r2SCAN+rVV10 run on amorphous Ga25Ge14Se61 (remark: a learned potential made the glass) finished: mean Z*_Ga = 2.48 e, mean Z*_Ge = 2.49 e, mean Z*_Se = -1.59 e
r2SCAN+rVV10 run on amorphous Al0.7Si0.3O0.66N0.66 (remark: a learned potential made the glass) finished: mean Z*_Al = 2.74 e, mean Z*_N = -2.31 e, mean Z*_O = -2.00 e, mean Z*_Si = 3.08 e
r2SCAN+rVV10 run on amorphous HfO2–Y2O3–SiO2 (78.5 mol% HfO2, 10.5 mol% Y2O3, 11 mol% SiO2) (remark: a learned potential made the glass) finished: mean Z*_Hf = 4.89 e, mean Z*_O = -2.39 e, mean Z*_Si = 3.45 e, mean Z*_Y = 3.90 e
r2SCAN+rVV10 run on amorphous Al2O3-La2O3 (molar ratio 62:38) (remark: a learned potential made the glass) finished: mean Z*_Al = 2.68 e, mean Z*_La = 3.96 e, mean Z*_O = -2.11 e
r2SCAN+rVV10 run on amorphous Si20Sb28Te30Se22 (at.%) (remark: a learned potential made the glass) finished: mean Z*_Sb = 1.33 e, mean Z*_Se = -1.76 e, mean Z*_Si = 1.99 e, mean Z*_Te = -1.30 e
r2SCAN+rVV10 run on amorphous Ti85Hf15 oxide (remark: a learned potential made the glass) finished: mean Z*_Hf = 5.46 e, mean Z*_O = -2.64 e, mean Z*_Ti = 5.25 e
r2SCAN+rVV10 run on amorphous In92Hf8 oxide (remark: a learned potential made the glass) finished: mean Z*_Hf = 4.90 e, mean Z*_In = 3.28 e, mean Z*_O = -2.22 e
r2SCAN+rVV10 run on amorphous ZrO2–La2O3–HfO2 (66.3 mol% ZrO2, 14.3 mol% La2O3, 19.4 mol% HfO2) (remark: a learned potential made the glass) finished: mean Z*_Hf = 4.88 e, mean Z*_La = 4.27 e, mean Z*_O = -2.58 e, mean Z*_Zr = 5.05 e
r2SCAN+rVV10 run on amorphous SiO2–MgO (87 mol% SiO2, 13 mol% MgO) (remark: a learned potential made the glass; the cells have voids) finished: mean Z*_Mg = 1.97 e, mean Z*_O = -1.60 e, mean Z*_Si = 3.15 e
r2SCAN+rVV10 run on amorphous Al0.55Si0.45O1.05N0.45 (remark: a learned potential made the glass) finished: mean Z*_Al = 2.76 e, mean Z*_N = -2.18 e, mean Z*_O = -1.86 e, mean Z*_Si = 3.16 e
r2SCAN+rVV10 run on amorphous SiO2–La2O3–MgO–K2O (68.3 mol% SiO2, 18.3 mol% La2O3, 9.8 mol% MgO, 3.7 mol% K2O) (remark: a learned potential made the glass) finished: mean Z*_K = 1.23 e, mean Z*_La = 3.91 e, mean Z*_Mg = 2.03 e, mean Z*_O = -1.90 e, mean Z*_Si = 3.18 e
r2SCAN+rVV10 run on amorphous Hf0.54Si0.46O0.8N0.8 (remark: a learned potential made the glass) finished: mean Z*_Hf = 4.69 e, mean Z*_N = -2.79 e, mean Z*_O = -2.35 e, mean Z*_Si = 3.46 e
r2SCAN+rVV10 run on amorphous Nb58Zr18Te24 oxide (remark: a learned potential made the glass) finished: mean Z*_Nb = 6.16 e, mean Z*_O = -2.45 e, mean Z*_Te = 4.42 e, mean Z*_Zr = 5.67 e
r2SCAN+rVV10 run on amorphous Ge7Sb10Se83 (at.%) (remark: a learned potential made the glass) finished: mean Z*_Ge = 2.51 e, mean Z*_Sb = 2.56 e, mean Z*_Se = -0.52 e
r2SCAN+rVV10 run on amorphous ZrO2–SrO (95 mol% ZrO2, 5 mol% SrO) (remark: a learned potential made the glass) finished: mean Z*_O = -2.58 e, mean Z*_Sr = 2.70 e, mean Z*_Zr = 5.14 e
r2SCAN+rVV10 run on amorphous Li20Nb20O60 (remark: a learned potential made the glass) finished: mean Z*_Li = 1.19 e, mean Z*_Nb = 5.23 e, mean Z*_O = -2.14 e
r2SCAN+rVV10 run on amorphous SiO2–GeO2–Al2O3 (55.9 mol% SiO2, 36.6 mol% GeO2, 7.5 mol% Al2O3) (remark: a learned potential made the glass) finished: mean Z*_Al = 2.72 e, mean Z*_Ge = 3.24 e, mean Z*_O = -1.64 e, mean Z*_Si = 3.24 e
r2SCAN+rVV10 run on amorphous Al2O3–SnO2–In2O3–Ga2O3 (30.8 mol% Al2O3, 46.2 mol% SnO2, 15.4 mol% In2O3, 7.7 mol% Ga2O3) (remark: a learned potential made the glass) finished: mean Z*_Al = 2.89 e, mean Z*_Ga = 2.98 e, mean Z*_In = 3.29 e, mean Z*_O = -2.00 e, mean Z*_Sn = 3.97 e
r2SCAN+rVV10 run on amorphous Si0.95Ca0.05O0.74N0.8 (remark: a learned potential made the glass) finished: mean Z*_Ca = 2.44 e, mean Z*_N = -2.24 e, mean Z*_O = -1.89 e, mean Z*_Si = 3.25 e
r2SCAN+rVV10 run on amorphous B40C26H5N29 (2.965 g/cm3) (remark: a learned potential made the glass; the glass is under strong stress) finished: mean Z*_B = 1.85 e, mean Z*_C = -0.50 e, mean Z*_H = 0.17 e, mean Z*_N = -2.14 e
r2SCAN+rVV10 run on amorphous SiO2–ZrO2–B2O3 (78.1 mol% SiO2, 17.7 mol% ZrO2, 4.2 mol% B2O3) (remark: a learned potential made the glass; the cells have voids) finished: mean Z*_B = 2.32 e, mean Z*_O = -1.74 e, mean Z*_Si = 3.33 e, mean Z*_Zr = 4.23 e
r2SCAN+rVV10 run on amorphous SrO–Ta2O5–ZrO2 (46.2 mol% SrO, 18.3 mol% Ta2O5, 35.5 mol% ZrO2) (remark: a learned potential made the glass) finished: mean Z*_O = -2.32 e, mean Z*_Sr = 2.59 e, mean Z*_Ta = 5.35 e, mean Z*_Zr = 4.75 e
r2SCAN+rVV10 run on amorphous H27Si73 (2.090 g/cm3) (remark: a learned potential made the glass) finished: mean Z*_H = -0.63 e, mean Z*_Si = 0.23 e
r2SCAN+rVV10 run on amorphous Si0.76B0.24O1.74N0.09 (remark: a learned potential made the glass) finished: mean Z*_B = 2.14 e, mean Z*_N = -1.87 e, mean Z*_O = -1.61 e, mean Z*_Si = 3.23 e
r2SCAN+rVV10 run on amorphous Sc2O3–TiO2–ZrO2–La2O3 (19.1 mol% Sc2O3, 35.5 mol% TiO2, 32.9 mol% ZrO2, 12.5 mol% La2O3) (remark: a learned potential made the glass) finished: mean Z*_La = 4.33 e, mean Z*_O = -2.54 e, mean Z*_Sc = 3.84 e, mean Z*_Ti = 4.63 e, mean Z*_Zr = 5.08 e
r2SCAN+rVV10 run on amorphous Al0.5Ba0.24Si0.18La0.08O1.03N0.29 (remark: a learned potential made the glass) finished: mean Z*_Al = 2.53 e, mean Z*_Ba = 2.66 e, mean Z*_La = 3.84 e, mean Z*_N = -2.31 e, mean Z*_O = -2.01 e, mean Z*_Si = 2.97 e
r2SCAN+rVV10 run on amorphous Ge25As14Te6Se55 (at.%) (remark: a learned potential made the glass) finished: mean Z*_As = 1.25 e, mean Z*_Ge = 2.39 e, mean Z*_Se = -1.35 e, mean Z*_Te = -0.45 e
r2SCAN+rVV10 run on amorphous HfO2–Ta2O5 (76.5 mol% HfO2, 23.5 mol% Ta2O5) (remark: a learned potential made the glass) finished: mean Z*_Hf = 5.15 e, mean Z*_O = -2.46 e, mean Z*_Ta = 5.74 e
r2SCAN+rVV10 run on amorphous ZrO2-SiO2-HfO2 (molar ratio 63:29:8) (remark: a learned potential made the glass) finished: mean Z*_Hf = 4.85 e, mean Z*_O = -2.29 e, mean Z*_Si = 3.62 e, mean Z*_Zr = 4.99 e
r2SCAN+rVV10 run on amorphous B34Y30Si19Al17 oxynitride with 5% N (remark: a learned potential made the glass) finished: mean Z*_Al = 2.83 e, mean Z*_B = 2.20 e, mean Z*_N = -2.09 e, mean Z*_O = -1.87 e, mean Z*_Si = 3.18 e, mean Z*_Y = 3.68 e
r2SCAN+rVV10 run on amorphous Ge15P10Te35Se40 (at.%) (remark: a learned potential made the glass) finished: mean Z*_Ge = 2.43 e, mean Z*_P = 0.99 e, mean Z*_Se = -1.24 e, mean Z*_Te = 0.10 e
r2SCAN+rVV10 run on amorphous B2O3-Y2O3 (molar ratio 68:32) (remark: a learned potential made the glass) finished: mean Z*_B = 2.25 e, mean Z*_O = -1.81 e, mean Z*_Y = 3.70 e